Simulation summary

We ran MACE-MPA-0 (machine-learned potential) on the (001) surface of Ti3Cu2O in P4132 (10.0 Å film) and found that its surface energy is 1.93 J/m2.
We ran SevenNet-0 (machine-learned potential) on the (0001) surface of Ti6Al2O in P-3m1 (9.3 Å film) and found that its surface energy is 1.68 J/m2.
We ran r²SCAN on a (001) slab of C2 Hf1 N3 Ti4 in C2/m (9.7 Å thin film) and found that its surface energy is 2.54 J/m2.
We ran r²SCAN on a (110) slab of Pd₈ZnIn₂ intermetallic in C2/m (11.7 Å thin film) and found that its surface energy is 1.56 J/m2.
When the (110) surface of ZnSnBi2 in I-42d (6.9 Å film) is calculated with DFT-LDA (remark: doubtful: it includes the strain energy of another functional's geometry), the surface energy is 0.50 J/m2.
When a (100) slab of Mg₂CdZn₂Se₅ (magnesium cadmium zinc selenide) in Imm2 (4.1 Å thin film) is calculated with HISS (remark: doubtful: it includes the strain energy of another functional's geometry), the surface energy is 0.35 J/m2.
We ran GGA-PBEsol on a (100) slab of MnCo intermetallic in Pmma (5.8 Å thin film) (remark: doubtful) and found that its surface energy is 3.22 J/m2.
We ran GGA-PBEsol on a (101̄0) slab of CsKNaP (cesium potassium sodium phosphide) in P3̄m1 (9.0 Å thin film) and found that its surface energy is 0.27 J/m2.